[DFT-r2SCAN] amorphous InGaZnO4, O atom (bonded to 3 In; to 2 In and 1 Zn without the defect; 2.03 Å from the defect) at an O vacancy (charge +2; the missing O was bonded to 3 In; nearest metals In at 2.1 Å, In at 2.2 Å, In at 2.2 Å, Zn at 3.0 Å and In at 3.2 Å) (remark: not checked against measurements; a learned potential made the glass; without the cell's charged background, about 0.2 eV higher per unit of positive charge; with the core hole its sign may differ): initial-state O 1s binding-energy shift (relative to its element's mean in the defect-free film) = -0.55 eV, initial-state O 1s binding-energy shift (relative to the same atom without the defect) = 0.39 eV